DFT results

crystal & space group & method & remark & ΔH$_{mix}$ relative to TaNbW$_{2}$Se$_{8}$ (Pmm2) and TaNbW$_{2}$S$_{8}$ (Pmm2) [meV per atom] \\
\hline
TaNbW$_{2}$SeS$_{7}$ & No. 6 & rev-vdW-DF2 & doubtful: it includes the strain energy of another functional's geometry & -2.632 \\